potassium lead fluoride KPb₅F₁₁ (Amm2)
functional: r²SCAN
magnetic moment per atom: 0.00 μB/atom

lithium indium iodide LiIn₃I₆ (Fm3̄m)
functional: r2SCAN+rVV10
volume: 37.6 Å3/atom